First-principles data

Hf3V6C8 (P-31m), no spin
functional: r2SCAN
shear modulus: 176 GPa
tensile modulus: 424 GPa

Hf4Ta2C5 (C2/m, No. 12)
functional: r2SCAN
shear modulus: 169 GPa
tensile modulus: 409 GPa

LuY2AlO6 (P21/c)
functional: r2SCAN
shear modulus: 90 GPa
tensile modulus: 234 GPa

K5H(CN2)2 (P4/ncc)
functional: r2SCAN+rVV10
shear modulus: 14 GPa
tensile modulus: 37 GPa

Ti4Ge4BiSb3 (P4/nmm)
functional: r2SCAN
shear modulus: 82 GPa
tensile modulus: 194 GPa

NiHf2S4 (P-3m1, No. 164)
functional: r2SCAN
shear modulus: 47 GPa
tensile modulus: 117 GPa

Li2Mg5In2O9 (Cm)
functional: r2SCAN+rVV10
shear modulus: 108 GPa
tensile modulus: 264 GPa

DyCu4Ag (F-43m, No. 216)
functional: r2SCAN
shear modulus: 43 GPa
tensile modulus: 116 GPa

Lu7Pt16Cu8Be (I4/mmm)
functional: r2SCAN
shear modulus: 69 GPa
tensile modulus: 184 GPa

Zr6As5N2H2 (R-3m, No. 166)
functional: r2SCAN+D4
shear modulus: 48 GPa
tensile modulus: 121 GPa

LiCu2TaS4 (P-42m, No. 111)
functional: r2SCAN+rVV10
shear modulus: 16 GPa
tensile modulus: 40 GPa

ZnIn14TcO24 (P-1)
functional: r2SCAN
shear modulus: 64 GPa
tensile modulus: 170 GPa